At the a symmetry test for polarity (on r2SCAN's structure) level, RbBiF4 (space group No. 62) shows an intrinsic coercive electric field E_c of 0 MV/cm.

At the a switching path (energies and Berry phases in r2SCAN) level, CaZn3O4 (space group No. 31) shows an intrinsic coercive electric field E_c of 16.4 MV/cm.

At the a symmetry test for polarity (on r2SCAN+rVV10's structure) level, K4CuIn5Se10 (space group I-4) shows an intrinsic coercive electric field E_c of 0 MV/cm.

At the a switching path (energies and Berry phases in r2SCAN+U) level, BaPb3Fe2Nb2O12 (space group No. 31) shows an intrinsic coercive electric field E_c of 2.5 MV/cm.